When Ga5N4P in Imm2 is calculated with PBEsol, the average volume per atom is 12.8 A^3/atom.
When SnS₂ in R-3m, no. 166 (-1.6% biaxial strain in the (0001) plane) is calculated with PET-MAD-S 1.6+D3(BJ) (machine-learned potential), the average volume per atom is 22.5 A^3/atom.
We ran PET-OMAD-S (machine-learned potential) on Hf₃TiN₄ in I4/mmm, no. 139 and found that its average volume per atom is 10.9 A^3/atom.
When Ru₆Zn₄SiGe in C2/m, no. 12 is calculated with HSE06, the average volume per atom is 13.2 A^3/atom.
We ran HSE06 on Ta₂HfW₃ in Cmmm, no. 65 and found that its average volume per atom is 17.3 A^3/atom.
We ran r2SCAN+rVV10 on Pb₄Te₄SeS in P2/m, no. 10 and found that its average volume per atom is 31.0 A^3/atom.
We ran MACE-MPA-0 (machine-learned potential) on GaO in Imm2, no. 44 (+1% uniaxial strain along [010]) and found that its average volume per atom is 16.0 A^3/atom.
When B₅N₂P₂Sb in R3m, no. 160 is calculated with PET-OMat-S (machine-learned potential), the average volume per atom is 10.6 A^3/atom.
We ran r2SCAN on PbBiVO₅ in P-1, no. 2 (-0.5% uniaxial strain along [001]) and found that its average volume per atom is 16.2 A^3/atom.
When HfZrMoAu in F-43m, no. 216 is calculated with optB88-vdW, the average volume per atom is 19.0 A^3/atom.
We ran MACE-MPA-0 (machine-learned potential) on Ga₃AlSb₃As in Pm, no. 6 and found that its average volume per atom is 28.3 A^3/atom.
When Y₂PtTe in R-3m, no. 166 is calculated with r2SCAN, the average volume per atom is 27.1 A^3/atom.